At the r2SCAN meta-GGA level, a sheet of Ga2TeSe (+4.5% uniaxial strain along a shortest lattice vector, other dimensions held) (remark: doubtful) shows an electron affinity (EA) of 4.40 eV.
According to HSE06@PBE, Ba3 Nb2 O9 Sr1 (No. 194) (-0.75% biaxial strain in the (0001) plane) has a calculated direct band gap of 5.364 eV.
According to DFT (PBE), ordered In<sub>0.75</sub>Al<sub>0.25</sub>Sb (No. 6) (-2% uniaxial strain along [100]) has a lattice parameter along the a axis of 7.820 Å, a lattice parameter b of 4.643 Å, a unit-cell parameter c of 15.22 Å, a theoretical density of 5.160 g/cm³, a mean nearest-neighbour distance of 2.784 Å and a shortest Al–X distance (X in the first shell) of 2.694 Å.
At the DFT (PBE) level, Ge1 Si1 W1 (No. 72) shows an average DOS within approximately ±0.4 eV of the Fermi level of 0.193 states/eV per atom.
At the DFT (PBEsol) level, La2 Pt1 Si6 (No. 38) (-0.8% biaxial strain in the (001) plane) shows a longest La–X distance (X = first-shell neighbor) of 3.361 Å and a lattice strain Δd/d<sub>0</sub> of the (001) planes of 0.500 %.
At the DFT (PBEsol) level, Ni1 Pd1 Pt1 Ru1 (No. 47) (on the lattice of RuCoPtNi) shows a mean nearest-neighbour distance of 2.559 Å and a mean Pd-site bond distance (CN = 12) of 2.599 Å.
At the PET-OMat-S (machine-learned potential) level, N4 Nb1 Ta1 V2 (No. 6) shows a formation energy per atom of -1.16 eV atom⁻¹.
According to r2SCAN meta-GGA, CdZn2Ga2O6 (R3m) has a conduction-band effective mass of 0.21 mₑ.